Calculated properties

| crystal | case | theory | remark | ⁶⁹Ga quadrupole coupling constant [MHz] | EFG asymmetry (V_xx − V_yy)/V_zz |
|---|---|---|---|---|---|
| gallium nitride (GaN) | interstitial gold, charge +2, spin 1/2, about Cs symmetry, nucleus: Ga with 4 N at 1.95 to 1.98 Å, 2.75 Å from the atom with the most spin | HSE06 hybrid DFT | the sign means little, as η is near 1 | 8.93 | 0.98 |